DFT results

Formula & Symmetry & Method & Remark & Average DOS within approximately ±0.4 eV of the Fermi level [states/eV per atom] \\
\hline
cubic FeGe & No. 221 & optB86b-vdW & doubtful & 0.615 \\